First-principles data

Q: What does transition-state theory on r²SCAN-D4//ωB97M-V give for the gas-phase reaction AsH2I → AsH + HI (remark: not checked against measurements; the saddle lies below the separated products; the products need a change of spin)?
A: The base-10 logarithm of the high-pressure limiting rate constant (in s⁻¹) at 200 °C is -8.1, the base-10 logarithm of the high-pressure limiting rate constant (in s⁻¹) at 300 °C is -4.1 and the base-10 logarithm of the high-pressure limiting rate constant (in s⁻¹) at 400 °C is -1.4.

Q: What does transition-state theory on PBE0-D3(BJ) give for the gas-phase reaction SnMe3(vinyl) → SnHMe3 + C2H2 (remark: not checked against measurements)?
A: The base-10 logarithm of the high-pressure limiting rate constant (in s⁻¹) at 200 °C is -22.0, the base-10 logarithm of the high-pressure limiting rate constant (in s⁻¹) at 300 °C is -15.8 and the base-10 logarithm of the high-pressure limiting rate constant (in s⁻¹) at 400 °C is -11.4.

Task: estimate the transition-state theory on ωB97M-V//PBE0-D3(BJ) result for the gas-phase reaction Se(NEt2)2 → SeH(NEt2) + EtN=CHMe (remark: not checked against measurements; unsure, as CCSD(T) disagrees).
Answer: base-10 logarithm of the high-pressure limiting rate constant (in s⁻¹) at 200 °C -11.0, base-10 logarithm of the high-pressure limiting rate constant (in s⁻¹) at 300 °C -6.7 and base-10 logarithm of the high-pressure limiting rate constant (in s⁻¹) at 400 °C -3.7

Task: estimate the transition-state theory on CCSD(T)//PBE0-D3(BJ) result for the gas-phase reaction As(NHMe)3 → AsH(NHMe)2 + HN=CH2 (remark: not checked against measurements).
Answer: base-10 logarithm of the high-pressure limiting rate constant (in s⁻¹) at 200 °C -11.6, base-10 logarithm of the high-pressure limiting rate constant (in s⁻¹) at 300 °C -7.3 and base-10 logarithm of the high-pressure limiting rate constant (in s⁻¹) at 400 °C -4.2

Q: What does transition-state theory on ωB97M(2)//ωB97M-V give for the gas-phase reaction CdH2 → Cd + H2 (remark: not checked against measurements)?
A: The base-10 logarithm of the high-pressure limiting rate constant (in s⁻¹) at 200 °C is -20.1, the base-10 logarithm of the high-pressure limiting rate constant (in s⁻¹) at 300 °C is -14.1 and the base-10 logarithm of the high-pressure limiting rate constant (in s⁻¹) at 400 °C is -9.8.

Task: estimate the transition-state theory on ωB97M(2)//PBE0-D3(BJ) result for the gas-phase reaction SiH3(NiPr2) → SiH4 + iPrN=CMe2 (remark: not checked against measurements).
Answer: base-10 logarithm of the high-pressure limiting rate constant (in s⁻¹) at 200 °C -20.2, base-10 logarithm of the high-pressure limiting rate constant (in s⁻¹) at 300 °C -14.4 and base-10 logarithm of the high-pressure limiting rate constant (in s⁻¹) at 400 °C -10.3

Q: What does transition-state theory on r²SCAN-D4//PBE0-D3(BJ) give for the gas-phase reaction ZrCp2(OiPr)2 → ZrCp2(OH)(OiPr) + propene (remark: not checked against measurements)?
A: The base-10 logarithm of the high-pressure limiting rate constant (in s⁻¹) at 200 °C is -13.4, the base-10 logarithm of the high-pressure limiting rate constant (in s⁻¹) at 300 °C is -8.6 and the base-10 logarithm of the high-pressure limiting rate constant (in s⁻¹) at 400 °C is -5.2.

Task: estimate the transition-state theory on ωB97M-V//PBE0-D3(BJ) result for the gas-phase reaction ZnMe(NEtMe) → ZnHMe + MeN=CHMe (remark: not checked against measurements).
Answer: base-10 logarithm of the high-pressure limiting rate constant (in s⁻¹) at 200 °C -5.5, base-10 logarithm of the high-pressure limiting rate constant (in s⁻¹) at 300 °C -2.2 and base-10 logarithm of the high-pressure limiting rate constant (in s⁻¹) at 400 °C 0.2

Q: What does transition-state theory on r²SCAN-D4//PBE0-D3(BJ) give for the gas-phase reaction Ti(iBu)(NMe2)3 → TiH(NMe2)3 + Me2C=CH2 (remark: not checked against measurements)?
A: The base-10 logarithm of the high-pressure limiting rate constant (in s⁻¹) at 200 °C is -1.9, the base-10 logarithm of the high-pressure limiting rate constant (in s⁻¹) at 300 °C is 0.7 and the base-10 logarithm of the high-pressure limiting rate constant (in s⁻¹) at 400 °C is 2.6.

Q: What does transition-state theory on ωB97M-V//PBE0-D3(BJ) give for the gas-phase reaction SiF3(O2CH) → SiHF3 + CO2 (remark: not checked against measurements)?
A: The base-10 logarithm of the high-pressure limiting rate constant (in s⁻¹) at 200 °C is -13.2, the base-10 logarithm of the high-pressure limiting rate constant (in s⁻¹) at 300 °C is -8.6 and the base-10 logarithm of the high-pressure limiting rate constant (in s⁻¹) at 400 °C is -5.4.

Q: What does transition-state theory on PBE0-D3(BJ) give for the gas-phase reaction Si(NMe2)3(NiPr2) → Si(NHiPr)(NMe2)3 + propene (remark: not checked against measurements)?
A: The base-10 logarithm of the high-pressure limiting rate constant (in s⁻¹) at 200 °C is -18.8, the base-10 logarithm of the high-pressure limiting rate constant (in s⁻¹) at 300 °C is -13.3 and the base-10 logarithm of the high-pressure limiting rate constant (in s⁻¹) at 400 °C is -9.3.

Task: estimate the transition-state theory on r²SCAN-D4//PBE0-D3(BJ) result for the gas-phase reaction Hf(NMe2)3(O2CH) → HfH(NMe2)3 + CO2 (remark: not checked against measurements; the saddle lies below the separated products).
Answer: base-10 logarithm of the high-pressure limiting rate constant (in s⁻¹) at 200 °C -6.0, base-10 logarithm of the high-pressure limiting rate constant (in s⁻¹) at 300 °C -2.6 and base-10 logarithm of the high-pressure limiting rate constant (in s⁻¹) at 400 °C -0.2